Computed values

At the r2SCAN level, an O atom (bonded to 1 In, 2 Ga and 1 Zn; 3.43 Å from the defect) at interstitial H (charge +1; as a hydroxyl; nearest metals Ga at 2.3 Å, In at 2.5 Å, Ga at 2.5 Å, Zn at 2.6 Å and Ga at 2.7 Å) in InGaZnO4 (amorphous, quench rate = 270 K/ps) (remark: not checked against measurements; a learned potential made the glass; without the cell's charged background, about 0.2 eV higher per unit of positive charge; with the core hole its sign may differ) shows an initial-state O 1s binding-energy shift (relative to its element's mean in the defect-free film) of -0.06 eV and an initial-state O 1s binding-energy shift (relative to the same atom without the defect) of 0.29 eV.
According to RPBE//rev-vdW-DF2, the surface step CH3NC(CH3)NC* + O* → CH2NC(CH3)NC* + OH* on the (0001) face of ruthenium (remark: not checked against measurements) has a reaction energy (each species adsorbed separately) of 0.48 eV.
According to r2SCAN+rVV10, tetrakis(dimethylamido)hafnium adsorbed on a full inhibitor layer of ethanol (bound by EtOH + OH* → C2H5O* + H2O; 5.9 per nm²) on amorphous HfO2 film surface with an areal OH density of 6.7/nm² (1.19 nm² cell) (remark: one patch of a glass that a learned potential made) has a shortest distance from the molecule's Hf to an inhibitor's H of 3.10 Å, a height of the precursor's Hf above the undisturbed layer's top heavy atom of 0.8 Å and a net Bader charge of the adsorbed molecule of 0.02 e.
According to optB88-vdW//r2SCAN+rVV10, the reaction O-H* + Ru(EtCp)2 → O-Ru(EtCp)* + EtCpH (Ru(EtCp)2 = bis(ethylcyclopentadienyl)ruthenium) at a full inhibitor layer of benzoic acid (bound by PhCOOH + OH* → C7H5O2* + H2O; 0.7 per nm²) on methylated a-SiO2 representing SiOCH, with surface densities of 2.8 nm⁻² for Si-CH3 and 1.4 nm⁻² for OH (1.45 nm² cell) (remark: not checked against measurements; one patch of a glass that a learned potential made; the slab may have a lower form) has a reaction energy (from the separated reactants to the adsorbed products) of 0.52 eV.
According to PBE0-D3(BJ)/SMD//B3LYP-D4, HF2⁻-mediated Si–O bond scission in [Si(OH)3–OB(OH)3]⁻ (borosilicate glass cluster model) in water (3 further explicit waters, etchant at 1 mol/L, associative path) (remark: this method missed its lab check; continuum solvation is poor at so high a charge) has a Gibbs energy of the reactant complex relative to the separated reactants (25 °C) of 3.7 kJ/mol, a Gibbs energy of the first transition state relative to the separated reactants (Si-F forms, 25 °C) of 60.3 kJ/mol, a Gibbs energy of the intermediate relative to the separated reactants (adduct, 25 °C) of 50.9 kJ/mol, a Gibbs energy of the second transition state relative to the separated reactants (Si-O breaks and 2 H transfers, 25 °C) of 58.4 kJ/mol and a Gibbs energy of the product complex relative to the separated reactants (25 °C) of 3.3 kJ/mol.
According to DD-RSH-CAM, a substitutional F impurity at the C site in tetraboron carbide (B4C) (Cm) (on the 2a site with 4 B neighbours at a mean 1.56 Å) has a distance from the F atom to its nearest neighbour, B (charge +1) of 1.46 Å, a displacement of the F atom from the lattice site (charge +1) of 0.70 Å, a distance from the F atom to its nearest neighbour, B (charge -1) of 1.32 Å and a displacement of the F atom from the lattice site (charge -1) of 0.99 Å.
According to HSE06 ΔSCF on r2SCAN+rVV10 geometries, an F atom (bonded to Ta; accepting an H bond from N; one of 5 alike) of intact adsorbed TaF5 on β-Si3N4(0001) with 6.0 NH2 and 6.0 NH per nm² (coverage 0.67 per nm²) (remark: its lab check passed, but had no case like this) has a core-level F 1s binding energy (from the vacuum level of the adsorbate-free surface, calibrated to one measured line) of 689.62 eV.
According to HSE06, Re in an interstitial position in diamond cubic elemental silicon (in its lowest form at each charge) has an isotropic principal value of the elastic dipole (positive if it expands the crystal) (charge 0) of 0.1 eV.